DFT results

* clean Al(111), ordered monolayer of the thiol C11H22S (R-SH → RS* + ½ H2, R = undec-10-enyl): BEEF-vdW on rev-vdW-DF2 geometries (remark: this kind of calculation missed its lab check) packing density with the lowest energy per molecule (out of 3.63, 4.15 and 4.84) 3.63 molecules/nm²
* pristine NiAl(110), ordered monolayer of the carboxylic acid C7HF5O2 (R-COOH → RCOO* + ½ H2, R = pentafluorophenyl): BEEF-vdW on rev-vdW-DF2 geometries (remark: this kind of calculation missed its lab check) packing density with the lowest energy per molecule (out of 2.89, 3.46 and 4.33) 3.46 molecules/nm²
* bare tetragonal SrTiO3(001), TiO2-ended, ordered monolayer of the thiol C18H38S (R-SH → RS* + H*, R = octadecyl, H* on a surface anion): rev-vdW-DF2 (remark: this kind of calculation missed its lab check; at one density or more, protons moved, so the layer isn't quite the equation's product) packing density with the lowest energy per molecule (out of 3.3 and 4.95) 4.95 molecules/nm²
* bare WC(0001), ending in W, ordered monolayer of the carboxylic acid C9H18O2 (R-COOH → RCOO* + ½ H2, R = octyl): r2SCAN+rVV10 on rev-vdW-DF2 geometries (remark: this kind of calculation missed its lab check; at one density or more, a carboxylate has bent over, and binds through its carbon too) packing density with the lowest energy per molecule (out of 3.9, 4.55 and 5.47) 5.47 molecules/nm²
* clean Ag(111), ordered monolayer of the sulfonic acid C6H6O3S (R-SO3H → RSO3* + ½ H2, R = phenyl): BEEF-vdW on rev-vdW-DF2 geometries (remark: this kind of calculation missed its lab check) packing density with the lowest energy per molecule (out of 3.47, 3.97 and 4.63) 4.63 molecules/nm²
* clean Mo(110), ordered monolayer of the sulfonic acid C10H5F17O3S (R-SO3H → RSO3* + ½ H2, R = 1H,1H,2H,2H-perfluorodecyl): BEEF-vdW on rev-vdW-DF2 geometries (remark: this kind of calculation missed its lab check) packing density with the lowest energy per molecule (out of 2.38, 2.86 and 3.58) 3.58 molecules/nm²
* bare GaN(10-10), ordered monolayer of the phosphonic acid C4H11O3P (R-PO(OH)2 → RPO3H* + H*, R = butyl, H* on a surface anion): optB88-vdW on rev-vdW-DF2 geometries (remark: this kind of calculation missed its lab check; at one density or more, protons moved, so the layer isn't quite the equation's product) packing density with the lowest energy per molecule (out of 2.43, 3.04 and 4.06) 3.04 molecules/nm²
* bare (-111)-oriented monoclinic ZrO₂ surface, ordered monolayer of the sulfonic acid C10H5F17O3S (R-SO3H → RSO3* + H*, R = 1H,1H,2H,2H-perfluorodecyl, H* on a surface anion): BEEF-vdW on rev-vdW-DF2 geometries (remark: this kind of calculation missed its lab check) packing density with the lowest energy per molecule (out of 2.25 and 3.38) 2.25 molecules/nm²